Mg2YPd3 (P4/mmm), neutral O interstitial, 24-atom cell, from the pure elements
functional: r²SCAN+D3(BJ)
E_form: -4.3 eV

Hf5AgSn3 (P63/mcm), neutral Sn vacancy, 36-atom cell, from the pure elements
functional: r²SCAN-L
remark: doubtful: it includes the strain energy of another functional's geometry
E_form: 1.7 eV

SrAl₂Te₄ (I422, tetragonal), neutral Te vacancy (VTe), supercell size: 28 atoms, reference: pure elements
functional: hybrid DFT (HSE06)
remark: doubtful: it includes the strain energy of another functional's geometry
E_form: 2.7 eV

Ba2YAuO6 (Fm-3m), neutral O vacancy, 40-atom cell, from the pure elements
functional: DFT-PBEsol
E_form: 1.7 eV

TiV₃O₈ (Pm, monoclinic), neutral vanadium vacancy (Vac_V) (site 1 of 3), supercell size: 24 atoms, reference: pure elements
functional: DFT (LDA)
remark: doubtful: it includes the strain energy of another functional's geometry
E_form: 4.3 eV

TiMo₂Ge₆ (C222, orthorhombic), neutral Ge vacancy (VGe) (next to 5 Ge, 2 Mo and 3 Ti), supercell size: 36 atoms, reference: pure elements
functional: optB88-vdW
remark: doubtful: it includes the strain energy of another functional's geometry
E_form: 0.5 eV

GaAl₂As₂Sb (P1, triclinic), neutral Al vacancy (VAl) (site 3 of 4), supercell size: 48 atoms, reference: pure elements
functional: DFT-PBEsol
remark: doubtful
E_form: 2.8 eV

Sr3Cr2O8 (R-3m), neutral N interstitial, 26-atom cell, from the pure elements
functional: DFT-PBEsol
E_form: 5.9 eV

YAgPd₆O₈ (Pm3̄, cubic), neutral Pd vacancy (VPd), supercell size: 32 atoms, reference: pure elements
functional: DFT (r2SCAN)
E_form: 1.5 eV

Nb₂V₃Al (R3̄m, rhombohedral), neutral Nb-on-Al antisite defect (Nb_Al), supercell size: 24 atoms, reference: pure elements
functional: r²SCAN+rVV10
remark: doubtful: it includes the strain energy of another functional's geometry
E_form: 1.2 eV

Sc2Rh4ZnGa (P4/mmm), neutral Zn-on-Rh antisite, 32-atom cell, from the pure elements
functional: rev-vdW-DF2
remark: doubtful: it includes the strain energy of another functional's geometry
E_form: 1.3 eV

NbPdCu₄ (F4̄3m, cubic), neutral Cu-on-Nb antisite defect (CuNb), supercell size: 24 atoms, reference: pure elements
functional: hybrid DFT (HSE06)
remark: doubtful: it includes the strain energy of another functional's geometry
E_form: 0.2 eV

Y₈Si₃Te₄Se (R3̄m, rhombohedral), neutral interstitial C atom (Cᵢ), supercell size: 32 atoms, reference: pure elements
functional: PET-MAD-S 1.6 (machine-learned potential)
E_form: 1.6 eV

TiSn₂PtSe₈ (P2/m, monoclinic), neutral Se-on-Sn antisite defect (SeSn) (site 2 of 2), supercell size: 24 atoms, reference: pure elements
functional: SOGGA11
remark: doubtful: it includes the strain energy of another functional's geometry
E_form: 1.9 eV

InGa₂Al₄N₇ (R3m, rhombohedral), neutral N vacancy (VN) (site 4 of 7), supercell size: 42 atoms, reference: pure elements
functional: DFT (r2SCAN)
E_form: 5.0 eV

ZrNbSb (Pnma), neutral Zr vacancy, 24-atom cell, from the pure elements
functional: r²SCAN+D3(BJ)-ATM+SOC
remark: doubtful: it includes the strain energy of another functional's geometry
E_form: 2.5 eV